Calculated properties

When the (10-10) facet of AuCuSn2 (space group P-3m1, trigonal) (film thickness 11.0 Å) is calculated with DFT (PBEsol), the WF is 4.38 eV. We ran DFT (r2SCAN) on the (010) facet of Lu2Pt (space group Pnma, orthorhombic) (film thickness 9.2 Å) and found that its WF is 3.27 eV.